{"compound": "W₂MoSiC₄", "space_group": "#156", "method": "HSE06", "DOS near E_F (about ±0.4 eV) [states/eV per atom]": 0.393}
{"compound": "NiZn₂O₄", "space_group": "#74", "system": "(010) in-plane biaxial strain of -0.75%", "method": "r2SCAN", "remark": "doubtful: the average over energy may be far from the value at the Fermi level itself, and can even change the other way", "DOS near E_F (about ±0.4 eV) [states/eV per atom]": 0.337}
{"compound": "spinel Co₃Se₄", "space_group": "#227", "method": "PBEsol+SOC", "DOS near E_F (about ±0.4 eV) [states/eV per atom]": 0.730}
{"compound": "Nb2WMoSe8", "space_group": "Pmm2", "method": "rev-vdW-DF2", "DOS near E_F (about ±0.4 eV) [states/eV per atom]": 0.433}